Simulation summary

AlSrSi (Cmcm) by r²SCAN => volume per atom 23.2 Å³/atom
PbMnY (P6<sub>3</sub>/mmc) by r²SCAN => ρ 8.147 g cm⁻³, average distance from each atom to its closest neighbor 2.969 Å, cell parameter a 4.852 Å, c 7.019 Å, mean Y-site bond distance (CN = 14) 3.335 Å